Calculations on corundum-type gallium oxide with HSE (remark: or more) yield a smallest HSE06-calculated vertical energy difference between the electron band and the next band near the CB edge of 3 eV. With HSE, we obtain for Mg4B6O13 in I-43m (remark: or more) a smallest HSE06-calculated vertical energy difference between the electron band and the next band near the CB edge of 3 eV. Calculations on MgCd₄O₅ in I-4 with HSE (remark: or more) yield a smallest HSE06-calculated vertical energy difference between the electron band and the next band near the CB edge of 3 eV and a min[E_CB2(k) − E_CB1(k)] for k near the CBM (HSE06, up to 5 eV) of 5.00 eV. With HSE, we obtain for magnesium metagermanate ilmenite (remark: or more) a smallest HSE06-calculated vertical energy difference between the electron band and the next band near the CB edge of 3 eV. Calculations on rh-indium oxide with HSE (remark: or more) yield a smallest HSE06-calculated vertical energy difference between the electron band and the next band near the CB edge of 3 eV. With HSE, we obtain for ZnSO₄ (zinc sulfate) in I-4 (remark: or more) a smallest HSE06-calculated vertical energy difference between the electron band and the next band near the CB edge of 3 eV. With HSE, we obtain for ilmenite-type cadmium metagermanate (remark: or more) a smallest HSE06-calculated vertical energy difference between the electron band and the next band near the CB edge of 3 eV.